Computed values

| formula | space group | theory | volume [Å³ per atom] |
|---|---|---|---|
| Hf6C3N | C2 | GGA-PBEsol | 14.4 |
| TaCo5Al4 | P4/mmm | r²SCAN | 11.7 |